Formula, Case, Method, Remark, Result
H-occupied O vacancy in amorphous Ga-Zn oxide with Ga:Zn = 1:1, "charge +1, H coordinated by 2 Zn (1.67 Å, 1.68 Å), nearest-neighbour O of H at 2.90 Å", r2SCAN, a learned potential made the glass; this method's wavenumbers just missed their lab check, highest harmonic wavenumber of H 1536 cm-1; Bader charge of H -0.42 e
C54 TiSi2(001) with one adsorbed H atom per cell, "157 Å² surface cell, with a the shortest axis and c the longest", PBEsol + Boltzmann transport, the same calculation in r2SCAN missed its lab check on pure metals; the bare face reconstructs in this cell, "diffuseness 1 - p of electron scattering (share of drift momentum lost, 0 if specular) 0.363; added resistivity times thickness per surface of a thick film (averaged over current directions) 5.99 μΩ cm nm; added resistivity times thickness per surface of a thick film (current along [100]) 5.19 μΩ cm nm; added resistivity times thickness per surface of a thick film (current along [010]) 6.80 μΩ cm nm; diffuse-scattering cross-section per defect 18.4 Å²; rise in resistivity times thickness over the clean surface's, scaled to one defect per nm² 3.04 μΩ cm nm"
gaseous Cu2(C11H23N2O)2 in the saturated vapor over solid Cu2(C11H23N2O)2 (C11H23N2O has SMILES CC(C)N=C([N-]C(C)C)OC(C)(C)C), "molecular crystal, space group 61 (Pbca), unit cell of 4 formula units", PBE0-D4//rev-vdW-DF2, "the same calculation in rev-vdW-DF2 missed its lab check on differences between like compounds; melting and decomposition are ignored; this method overstates metal-organics' vapor pressures, on average over tenfold", mole fraction (at the temperature where the vapor pressure is 1 Torr) 1
a single As adatom on bare InAs(110), -, r2SCAN+rVV10, not checked against measurements, adsorption energy from the free atom (negative if bound) -1.947 eV
amorphous SiO2 film surface with an areal OH density of 4.1/nm², "reaction O-H* + MoCl5 → O-MoCl4* + HCl at a full inhibitor layer of butyltrihydroxysilane (bound by Si(nBu)(OH)3 + H* → SiC4H11O2* + H2O; 2.8 per nm²), at a gas pressure of 10 Pa, in a 1.45 nm² simulation cell", transition-state theory on r2SCAN+rVV10, not checked against measurements; one patch of a glass that a learned potential made; the slab has a lower form; with estimated vibrations, log10 of the prefactor of the reaction from the adsorbed state in s⁻¹ (400 °C) 13.1; log10 of the rate constant of the reaction from the adsorbed state in s⁻¹ (400 °C) 0.1
gas-phase ligand exchange Al(N(CH3)2)3 + AlH3 → AlH(N(CH3)2)2 + AlH2(N(CH3)2), -, ωB97M-V//ωB97X-D3(BJ), not checked against measurements, reaction enthalpy at 298 K -22.4 kJ/mol; Gibbs energy of reaction at 100 °C and 1 bar -34.2 kJ/mol; Gibbs energy of reaction at 200 °C and 1 bar -37.9 kJ/mol; Gibbs energy of reaction at 300 °C and 1 bar -41.8 kJ/mol; Gibbs energy of reaction at 400 °C and 1 bar -45.7 kJ/mol
gas-phase reaction [MgEt2]2 → 2 MgEt2, -, a collision-limit estimate on r2SCAN-D4//PBE0-D3(BJ), not checked against measurements, log10 of an upper bound on the high-pressure rate constant in s⁻¹ (200 °C) 5.4; log10 of an upper bound on the high-pressure rate constant in s⁻¹ (300 °C) 7.8; log10 of an upper bound on the high-pressure rate constant in s⁻¹ (400 °C) 9.5
glassy InGaZnO4, "In atom (bonded to 6 O; 3.64 Å from the defect) at an O vacancy (charge +2; the missing O was bonded to 2 In and 1 Zn; nearest metals In at 1.9 Å, In at 2.3 Å, Zn at 2.4 Å, Ga at 3.4 Å and Ga at 3.5 Å)", r2SCAN, "not checked against measurements; a learned potential made the glass; includes a lasting rearrangement of the glass; without the cell's charged background, about 0.2 eV higher per unit of positive charge; with the core hole its sign may differ", initial-state In 1s binding-energy shift (relative to its element's mean in the defect-free film) 0.03 eV; initial-state In 1s binding-energy shift (relative to the same atom without the defect) 0.09 eV